We ran r2SCAN on a (0001) slab of hexagonal beryllium oxide (BeO) (P6_3mc) (wurtzite structure, 21.9 Å slab, relaxed in the 1×1 cell, cut between atomic planes 1.65 Å apart, with Be outermost on one side and O on the other, on the side cut with Be outermost, for the Be atom 2.20 Å below the outermost atom) (remark: may depend on the slab's thickness) and found that its outward relaxation relative to the bulk-terminated position is 0.00 Å, its magnitude of the lateral shift from the unrelaxed bulk position is 0.00 Å, its net Bader charge is 1.73 e, its minimum Be-O distance is 1.628 Å and its atomic moment μat is 0.00 Bohr magnetons.

When a (110) slab of tetragonal copper dialuminide (CuAl2) (I4/mcm) (C16 structure, 16.9 Å slab, relaxed in the 1×1 cell, cut between atomic planes 1.35 Å apart, with 1 Al per cell outermost on one side and 2 Al per cell on the other, on the side cut with 1 Al per cell outermost, for the outermost Al atom) is calculated with r2SCAN, the outward relaxation relative to the bulk-terminated position is -0.35 Å, the magnitude of the lateral shift from the unrelaxed bulk position is 0.00 Å, the net Bader charge is 1.10 e and the minimum Al-Cu distance is 2.48 Å.

When the step along [010] on the (100) surface of W (Im-3m) (unreconstructed, one layer high, from the vicinal (701) surface with terraces 11.1 Å wide, for the W atom with 8 neighbours within 3.28 Å) is calculated with PBEsol, the z − z_bulk (z along the outward normal of the vicinal surface) is -0.20 Å, the mean signed deviation of bond lengths from their bulk values is -3.2 % and the centre of gravity of the occupied d states referenced to the Fermi energy is -2.18 eV.

We ran PBEsol on the ledge along [010] on the (100)-oriented surface of cubic platinum (Pt) (Fm-3m) (stepped (501) face without reconstruction, monolayer steps, 9.8 Å terrace width, 6-coordinate Pt atom counting bonds up to 3.32 Å) and found that its z − z_bulk (z along the outward normal of the vicinal surface) is -0.20 Å, its mean signed deviation of bond lengths from their bulk values is -3.6 % and its centre of gravity of the occupied d states referenced to the Fermi energy is -2.50 eV.

We ran PBEsol on a kink in the step along [010] on the (100) surface of TiN (Fm-3m) (unreconstructed, from the vicinal (13 -1 3) surface with kinks 6.3 Å apart and terraces 9.1 Å wide, the sort of kink that has 0.5 more N atoms than the crystal and its terraces would have, mean over the Ti atoms with 5 neighbours within 2.53 Å) and found that its z − z_bulk (z along the outward normal of the vicinal surface) is -0.14 Å, its mean signed deviation of bond lengths from their bulk values is -2.0 % and its centre of gravity of the occupied d states referenced to the Fermi energy is -3.61 eV.

We ran r2SCAN on a (001) slab of orthorhombic iridium monosilicide (IrSi) (Pnma) (MnP-type structure (b < a < c), 18.8 Å slab relaxed in a 1×1 cell, cleaved between atomic planes 0.79 Å apart, Si-terminated on both sides, Si atom 2.19 Å below the outermost atom) (remark: r2SCAN probably overstates the clean faces' magnetism) and found that its outward relaxation relative to the bulk-terminated position is -0.04 Å, its magnitude of the lateral shift from the unrelaxed bulk position is 0.03 Å, its net Bader charge is 1.42 e and its minimum Si-Ir distance is 2.371 Å.

We ran PBEsol on a single B-step kink (close-packed step, triangular microfacet) on (111) of cubic iridium (Ir) (Fm-3m) (non-reconstructed (17 19 9) vicinal model, 12.2 Å between kinks, 7.8 Å terraces, Ir site with CN = 6 for r_cut = 3.25 Å) and found that its z − z_bulk (z along the outward normal of the vicinal surface) is -0.16 Å, its mean signed deviation of bond lengths from their bulk values is -3.3 % and its centre of gravity of the occupied d states referenced to the Fermi energy is -2.74 eV.

When a kink in the A step (close-packed, with a square microfacet) on the (111) surface of Ni (Fm-3m) (unreconstructed, from the vicinal (659) surface with kinks 8.6 Å apart and terraces 8.1 Å wide, for the Ni atom with 11 neighbours within 2.94 Å) is calculated with PBEsol, the z − z_bulk (z along the outward normal of the vicinal surface) is 0.03 Å, the mean signed deviation of bond lengths from their bulk values is -0.3 %, the centre of gravity of the occupied d states referenced to the Fermi energy is -2.02 eV and the atomic moment μat is 0.65 Bohr magnetons.

We ran PBEsol on a kink in the {100}-microfaceted close-packed step (A step) on the (111) surface of cubic cobalt (Co) (Fm-3m) (no reconstruction, (659) vicinal surface with 8.1 Å wide terraces and a kink-kink distance of 8.6 Å, average for 9-fold coordinated Co atoms (neighbors within 2.94 Å)) and found that its z − z_bulk (z along the outward normal of the vicinal surface) is -0.05 Å, its mean signed deviation of bond lengths from their bulk values is -1.0 %, its centre of gravity of the occupied d states referenced to the Fermi energy is -2.09 eV and its atomic moment μat is 1.71 Bohr magnetons.

We ran r2SCAN on the (110) surface of CoSi (P213) (B20 structure, 15.5 Å slab, relaxed in the 1×1 cell, cut between atomic planes 0.39 Å apart, with Si outermost on both sides, for the Si atom 0.56 Å below the outermost atom) (remark: r2SCAN probably overstates the clean faces' magnetism) and found that its outward relaxation relative to the bulk-terminated position is -0.01 Å, its magnitude of the lateral shift from the unrelaxed bulk position is 0.07 Å, its net Bader charge is 0.31 e, its minimum Si-Co distance is 2.245 Å and its atomic moment μat is 0.02 Bohr magnetons.

When a (01-12) slab of hexagonal tungsten carbide (WC) (P-6m2) (structure type: WC, slab: 16.1 Å, cell: 1×1 (relaxed), plane spacing at cut: 0.41 Å, terminations: C and W (opposite sides), face: C-terminated, site: outermost C) is calculated with r2SCAN (remark: r2SCAN probably overstates the clean faces' magnetism), the outward relaxation relative to the bulk-terminated position is -0.69 Å, the magnitude of the lateral shift from the unrelaxed bulk position is 1.54 Å, the net Bader charge is -1.29 e, the minimum C-W distance is 2.092 Å and the atomic moment μat is 0.10 Bohr magnetons.

When a (110) slab of tetragonal titanium dioxide (TiO2) (I4_1/amd) (anatase structure, 16.0 Å slab, relaxed in the 1×1 cell, cut between atomic planes 1.34 Å apart, with Ti and O outermost on both sides, for the O atom 1.27 Å below the outermost atom) is calculated with r2SCAN (remark: may depend on the slab's thickness; the clean faces are a reconstruction, which may need heat to form), the outward relaxation relative to the bulk-terminated position is -0.06 Å, the magnitude of the lateral shift from the unrelaxed bulk position is 0.39 Å, the net Bader charge is -1.20 e and the minimum O-Ti distance is 1.849 Å.

When a (211) slab of cubic strontium fluoride (SrF2) (Fm-3m) (fluorite structure, 15.4 Å thick slab, relaxed (1×1) surface cell, cleaved between atomic planes 1.18 Å apart, Sr/F-terminated on both sides, F atom 1.05 Å below the topmost atom) is calculated with r2SCAN (remark: the clean faces are a reconstruction, which may need heat to form), the outward relaxation relative to the bulk-terminated position is -0.03 Å, the magnitude of the lateral shift from the unrelaxed bulk position is 0.15 Å, the net Bader charge is -0.86 e and the minimum F-Sr distance is 2.423 Å.

When a (211) slab of cubic iron monoaluminide (FeAl) (Pm-3m) (relaxed 16.2 Å slab, p(1×1), Al and Fe terminations from a cut that shares one atomic plane between the sides, Al-terminated surface, Fe atom 2.14 Å beneath the outermost atom) is calculated with r2SCAN (remark: a lower, probably false magnetic state was set aside), the outward relaxation relative to the bulk-terminated position is 0.13 Å, the magnitude of the lateral shift from the unrelaxed bulk position is 0.14 Å, the net Bader charge is -1.50 e and the minimum Fe-Fe distance is 2.393 Å.

We ran r²SCAN+rVV10 on a (11-20) slab of hexagonal carbon (C) (P6_3/mmc) (graphitic structure, 16.0 Å slab, relaxed in the 1×1 cell, cut between atomic planes 1.23 Å apart, for the C atom 2.09 Å below the outermost atom) (remark: may depend on the slab's thickness; the clean faces are a reconstruction, which may need heat to form) and found that its outward relaxation relative to the bulk-terminated position is 0.01 Å, its magnitude of the lateral shift from the unrelaxed bulk position is 0.25 Å, its net Bader charge is 0.02 e and its minimum C-C distance is 1.398 Å.

We ran PBEsol on the open [11-2] step on the (111) surface of cobalt disilicide (CoSi2) (fluorite phase, average over 6-coordinate Si atoms (bond cutoff 2.76 Å) on the unreconstructed (597) vicinal surface, steps one trilayer high, 13.2 Å wide terraces capped by a full Si–Co–Si trilayer, edge termination favoured by PBEsol at midpoint chemical potentials, Si-rich by 1 atom per repeat compared with crystal and terraces, with minimum coordination 5 at Si) and found that its z − z_bulk (z along the outward normal of the vicinal surface) is -0.11 Å and its mean signed deviation of bond lengths from their bulk values is -1.9 %.